When B₂AsBi (R3m) (-1% uniaxial strain along [11-20]) is calculated with DFT-LDA, the calculated lowest direct bandgap is 0.300 eV. We ran HSE on ordered Mg₀.₅Zn₀.₅Se (Pmc2₁) and found that its electron effective mass m* is 0.17 m_0. We ran vdW-DF on SnZrO₃ (Amm2) and found that its enthalpy of formation is -2.66 eV atom⁻¹. When Ga₂Al₂BAs₅ (R3m) (-3.6% uniaxial strain along [0001]) is calculated with r²SCAN, the calculated lowest direct bandgap is 0.373 eV.